First-principles data

crystal; system; theory; remark; result
amorphous Si3N4 with 4.3 NH2 and 4.3 NH per nm², carrying the product of N-H* + Mo(NtBu)2(NMe2)2 → N-Mo(NtBu)2(NMe2)* + HNMe2; reaction Mo(NtBu)2(NMe2)* + H2 → MoH(NtBu)2* + HNMe2, 2.33 nm² cell, gas at 10 Pa; transition-state theory on rev-vdW-DF2//r2SCAN+rVV10; "not checked against measurements; its edge-sharing tetrahedra may be unusually reactive; one patch of a glass that a learned potential made; the adsorbed and transition states count from slightly different forms of the surface; the reference surface relaxed to a lower form; the slab has a lower form"; "log10 of the net rate per site in s⁻¹ at 150 °C, ignoring competing reactions -14.1; log10 of the net rate per site in s⁻¹ at 250 °C, ignoring competing reactions -11.0; log10 of the net rate per site in s⁻¹ at 350 °C, ignoring competing reactions -8.8; log10 of the net rate per site in s⁻¹ at 450 °C, ignoring competing reactions -7.3"
bare W(110) slab; "reaction [C5H4N]* + Hf(NEtMe)4 → NEtMe* + [C5H4N]Hf(NEtMe)3* (Hf(NEtMe)4 = tetrakis(ethylmethylamido)hafnium) at a full inhibitor layer of pyridine (bound by pyridine → C5H4N* + ½ H2; 4.7 per nm²), 1.48 nm² cell, gas at 10 Pa"; transition-state theory on r2SCAN+rVV10; "not checked against measurements; a structure isn't fully relaxed; from a constrained structure, not a true saddle; the final products' energy is unknown; with estimated vibrations"; "log10 of the net rate per site in s⁻¹ at 150 °C, ignoring competing reactions -70.3; log10 of the net rate per site in s⁻¹ at 250 °C, ignoring competing reactions -58.3; log10 of the net rate per site in s⁻¹ at 350 °C, ignoring competing reactions -50.1"
amorphous SiO2 with 4.1 OH per nm²; "reaction O-[C3H9Si]* + AlEt3 → O-AlEt2* + [C3H9Si]Et (AlEt3 = triethylaluminium) at a full inhibitor layer of (dimethylamino)trimethylsilane (bound by SiMe3(NMe2) + H* → SiC3H9* + C2H7N; 2.8 per nm²), 1.45 nm² cell, gas at 10 Pa"; transition-state theory on ωB97M-V//r2SCAN+rVV10; "not checked against measurements; one patch of a glass that a learned potential made; the slab has a lower form; with estimated vibrations"; "log10 of the net rate per site in s⁻¹ at 150 °C, ignoring competing reactions -16.9; log10 of the net rate per site in s⁻¹ at 250 °C, ignoring competing reactions -14.3; log10 of the net rate per site in s⁻¹ at 350 °C, ignoring competing reactions -12.6"
amorphous Al2O3 with 7.2 OH per nm²; "reaction [C6H5O]* + MoCl5 → Cl* + [C6H5O]MoCl4 at a full inhibitor layer of phenol (bound by phenol + OH* → C6H5O* + H2O; 3.6 per nm²), less one molecule per cell,, 1.11 nm² cell, gas at 10 Pa"; transition-state theory on rev-vdW-DF2//r2SCAN+rVV10; "not checked against measurements; from a constrained structure, not a true saddle; one patch of a glass that a learned potential made; the products lie above the transition state; the separated products may be too high; the slab has a lower form; with estimated vibrations"; "log10 of the net rate per site in s⁻¹ at 250 °C, ignoring competing reactions 1.3; log10 of the net rate per site in s⁻¹ at 400 °C, ignoring competing reactions 0.8; log10 of the net rate per site in s⁻¹ at 550 °C, ignoring competing reactions 0.6"
TiN(111) capped by 1 ML O in the next-layer N positions, with one in three O bearing H; reaction O-H* + HfCp2Me2 → O-Hf(C5H5)2Me* + CH4 (HfCp2Me2 = bis(cyclopentadienyl)dimethylhafnium), 0.93 nm² cell, gas at 10 Pa; transition-state theory on r2SCAN+rVV10; "this method missed its lab check on sticking probabilities; a higher saddle may lie on the way"; "log10 of the net rate per site in s⁻¹ at 150 °C, ignoring competing reactions 1.4; log10 of the net rate per site in s⁻¹ at 250 °C, ignoring competing reactions 0.9; log10 of the net rate per site in s⁻¹ at 350 °C, ignoring competing reactions 0.5; log10 of the net rate per site in s⁻¹ at 450 °C, ignoring competing reactions 0.3"
amorphous HfO2 with 6.7×10¹⁴ OH/cm²; "reaction Hf(NMe2)4 → HfC8H24N4(H)* (in which the surface's O-H bond parts, with what it took from the surface in brackets; Hf(NMe2)4 = tetrakis(dimethylamido)hafnium) at a full inhibitor layer of 1,3-dimethylimidazol-2-ylidene (bound by IMe + H* → C5H9N2*; 0.8 per nm²), 1.19 nm² cell, gas at 10 Pa"; transition-state theory on ωB97M-V//r2SCAN+rVV10; "not checked against measurements; crowded by its periodic images; one patch of a glass that a learned potential made; other bonds change too; the product can fall back, so it assumes a further step that takes 1 s; with estimated vibrations"; "log10 of the net rate per site in s⁻¹ at 150 °C, ignoring competing reactions 0.9; log10 of the net rate per site in s⁻¹ at 250 °C, ignoring competing reactions 0.6; log10 of the net rate per site in s⁻¹ at 350 °C, ignoring competing reactions -2.2"
bare Mo(110) slab; "reaction [C4H7O]* + Mo(cht)(CO)3 → [C4H7O]Mo(cht)(CO)2* + CO (Mo(cht)(CO)3 = tricarbonyl(cycloheptatriene)molybdenum) at a full inhibitor layer of butanal (bound by butanal → C4H7O* + ½ H2; 5.9 per nm²), less one molecule per cell,, 1.54 nm² cell, gas at 10 Pa"; transition-state theory on rev-vdW-DF2//r2SCAN+rVV10; "not checked against measurements; a spectator ligand has slipped on or left its metal; an unconfirmed saddle; with estimated vibrations"; "log10 of the net rate per site in s⁻¹ at 150 °C, ignoring competing reactions -32.9; log10 of the net rate per site in s⁻¹ at 250 °C, ignoring competing reactions -27.5; log10 of the net rate per site in s⁻¹ at 350 °C, ignoring competing reactions -23.7"
bare Cu(111) slab; "reaction [C6H5S]* + Ru(EtCp)2 → EtCp* + [C6H5S]Ru(EtCp) (Ru(EtCp)2 = bis(ethylcyclopentadienyl)ruthenium) at a full inhibitor layer of benzenethiol (bound by PhSH → C6H5S* + ½ H2; 5.4 per nm²), 1.48 nm² cell, gas at 10 Pa"; transition-state theory on rev-vdW-DF2//r2SCAN+rVV10; "not checked against measurements; a surface atom is drawn up, over an unknown barrier; an inhibitor lifts off the surface, over an unknown barrier; an unconfirmed saddle; with estimated vibrations"; "log10 of the net rate per site in s⁻¹ at 150 °C, ignoring competing reactions -39.1; log10 of the net rate per site in s⁻¹ at 250 °C, ignoring competing reactions -31.0; log10 of the net rate per site in s⁻¹ at 350 °C, ignoring competing reactions -25.6"